## FeB-type TiSi (Pnma), (100) surface, 12.9 Å film
PBE+D2 results
electronic DOS in a window of about ±0.2 eV centered on the Fermi energy: 0.532 states/eV per atom

## YGa2 (No. 191), (11-20) surface, 12.7 Å thick film
DFT (PBE) results
electronic DOS in a window of about ±0.2 eV centered on the Fermi energy: 0.635 states/eV per atom